Computed values

formula, space group, method, remark, energy of mixing from MgPb2SnTe4 and MgPb2SnS4 in the P2/m structure [meV/atom]
MgPb2SnTe3S, Pm, DFT-PBEsol, doubtful: the cell and its end members may not have kept one structure, 21.38
monoclinic MgPb₂SnTeS₃, "Pm, monoclinic", r2SCAN+rVV10, -, 24.34
MgPb2SnTe2S2, P2/m, PET-OMat-S (machine-learned potential), doubtful: the cell and its end members may not have kept one structure, 76.86